Computed values

- ZrTi2PdO in I4/mcm, C substituting for O, 1 in 6: DFT-r2SCAN density of states within about 0.4 eV of the Fermi energy 0.764 states/eV per atom
- scheelite-type barium molybdate (001) surface, 6.3 Å thick film: DFT-PBEsol E<sub>vac</sub> − E<sub>CBM</sub> 2.78 eV
- In3P2As in Pmm2: DFT-r2SCAN m<sub>e</sub>* 0.05 m_0
- PtPdZn4, (100) film, about 8 Å thick (on the ordered crystal's own axes), with Ag for the outermost Zn: DFT-HSE06 work function 4.17 eV